When a single Ir adatom at an A step (with a square microfacet) of Ir(111) is calculated with transition-state theory on r2SCAN+rVV10 (remark: this method missed its lab check on barriers), the rate per path of descending the step by a hop (25 °C) is 34000 s⁻¹, the rate per path of descending the step by a hop (100 °C) is 1.2e+06 s⁻¹, the rate per path of descending the step by a hop (250 °C) is 7.3e+07 s⁻¹ and the rate per path of descending the step by a hop (400 °C) is 7.1e+08 s⁻¹.

We ran transition-state theory on r2SCAN+rVV10 with PBEsol's prefactor on a single Cu adatom at a B-type step on Cu(111) with W in every other edge site (remark: this method missed its lab check on barriers; the added element's arrangement is assumed) and found that its rate per path of descending the step by a hop (25 °C) is 3.8e+07 s⁻¹, its rate per path of descending the step by a hop (100 °C) is 3.5e+08 s⁻¹, its rate per path of descending the step by a hop (250 °C) is 4.4e+09 s⁻¹ and its rate per path of descending the step by a hop (400 °C) is 1.8e+10 s⁻¹.